Formula, Symmetry, Method, Result
UCaLiS4, Imma, r2SCAN+rVV10, "electrons per atom (filled shells, U 6d) 2.6; electrons per atom (filled shells, U 5f) 2.8; band centre from the valence band top (filled shells, U 5f) -0.85 eV; electrons per atom (filled shells, S 3p) 4.7; band centre from the valence band top (filled shells, S 3p) -1.80 eV"
In2Te3, I41md, r2SCAN+rVV10 shifted to the HSE06 gap, theoretical onset above band gap 0.18 eV; onset of direct absorption at 10 per μm 2.79 eV; direct absorption at 589 nm 1.1 per μm; efficiency of an ideal solar cell 0.5 μm thick by direct absorption 18.5 %
CaIr4Si3, P4/mmm, r²SCAN, absorption of a small sphere in water (400 to 700 nm) 17 μm²/μm³; absorption of a small sphere in water (700 to 1350 nm) 8.3 μm²/μm³
RhRb2F5, P4/mmm, r²SCAN, nearest neighbours (Rh–F) 1.97 Å; nearest neighbours (Rb–F) 2.97 Å
Rh2CoV, P4/mmm, r²SCAN, "electrons per atom (filled shells, V 3d) 3.8; band centre from the Fermi level (filled shells, V 3d) -2.52 eV; electrons per atom (filled shells, Co 3d) 7.6; band centre from the Fermi level (filled shells, Co 3d) -2.88 eV; electrons per atom (filled shells, Rh 4d) 8.3; band centre from the Fermi level (filled shells, Rh 4d) -3.21 eV"
GaAg2MgSr, Imm2, r²SCAN, reflectance (450 nm) 63 %; reflectance (550 nm) 71 %; reflectance (633 nm) 74 %; reflectance (650 nm) 75 %
NiCoAs, P4/nmm, r²SCAN, quadrupole coupling size (Ni) 7.64 MHz; highest NQR line (Ni) 4.16 MHz; field gradient Vzz (As) -5.69 ×10²¹ V/m²; field gradient's asymmetry (As) 0.22; quadrupole coupling size (As) 42.8 MHz; highest NQR line (As) 21.6 MHz
AuPtSb, C2/m, r²SCAN, states at the Fermi level per eV per atom of its element (Pt 5d) 0.32; states at the Fermi level per eV per atom of its element (Au 5d) 0.10; states at the Fermi level per eV per atom of its element (Sb 5s) 0.095; states at the Fermi level per eV per atom of its element (Sb 5p) 0.37
CmTe2O5Br, I4/mmm, r2SCAN+rVV10 shifted to the HSE06 gap, refractive index at long wavelengths 2.41; electronic permittivity 5.79; refractive index at 589 nm 2.52; birefringence at long wavelengths 0.191; birefringence at 589 nm 0.218; Abbe number 17
C10H10N2, P21, r2SCAN+rVV10 shifted to the HSE06 gap, refractive index at 589 nm (along b) 1.66; refractive index at 589 nm (at 32° from a) 1.72; refractive index at 589 nm (at 32° from c) 2.31
ordered Hf0.5Zr0.5Ga, Amm2, r²SCAN, field gradient Vzz (Hf) -5.15 ×10²¹ V/m²; field gradient's asymmetry (Hf) 0.93; quadrupole coupling size (Hf) 420 MHz; highest NQR line (Hf) 81.5 MHz; field gradient Vzz (Zr) 1.89 ×10²¹ V/m²; field gradient's asymmetry (Zr) 0.61
ScCuBaSe3, P2_1/m, r2SCAN+rVV10, shear modulus 31.0 GPa; Young's modulus 78.0 GPa; Poisson ratio 0.26; density 5.41 g/cm³; hydrostatic bulk modulus 52.8 GPa; universal anisotropy index 0.58
ordered ZrBr1.5Cl1.5, P-62m, r2SCAN + SOC, r2SCAN gap with the coupling 0.42 eV
CuHgSBr, Pbam, r²SCAN, formation energy -0.39 eV per atom
ScMgLiBr6, P-31c, r2SCAN+rVV10, field gradient Vzz (Br) -15.4 ×10²¹ V/m²; field gradient's asymmetry (Br) 0.32; quadrupole coupling size (Br) 115 MHz; highest NQR line (Br) 58.5 MHz
Ga4Mg8Sr, I4/mmm, r²SCAN, reflectance (450 nm) 75 %; reflectance (550 nm) 74 %; reflectance (633 nm) 76 %; reflectance (650 nm) 76 %
ScPtGe, P-62m, r²SCAN, resistivity times mean free path along worst axis 59.1 ×10⁻¹⁶ Ω m²
GaZnCu, Pnma, r²SCAN, mean Bader charge (Cu) -0.28 e; mean Bader charge (Zn) 0.17 e; mean Bader charge (Ga) 0.11 e
BiPd5Cr, P4/mmm, r²SCAN, "electrons per atom (filled shells, Bi 6p) 3.1; band centre from the Fermi level (filled shells, Bi 6p) -3.74 eV"
Zn3Sc2Ge3, Pmmm, r²SCAN, elastic constant (C44) 24.3 GPa; elastic constant (C55) 41.9 GPa; elastic constant (C66) 59.2 GPa
GaAcSe2, P2_1/m, r2SCAN+rVV10, hole mass (at 2° from the normal to the ab plane) 0.55 m_e; hole mass (along b) 0.80 m_e; hole mass (at 2° from a) 0.91 m_e
CrRb2Te3O12, R-3m, r²SCAN, electron effective mass 1.80 electron masses
Hf4SnC2S, P-6m2, r²SCAN, permittivity at 633 nm (ε1) -2.3; permittivity at 633 nm (ε2) 16
CrSrP2O7, P2_1/c, r2SCAN+U shifted to the HSE06 gap, onset of direct absorption at 1 per μm 5.68 eV; theoretical onset above band gap 1.13 eV; onset of direct absorption at 10 per μm 7.51 eV; direct absorption at 589 nm 0.00 per μm; efficiency of an ideal solar cell 0.5 μm thick by direct absorption 0.0 %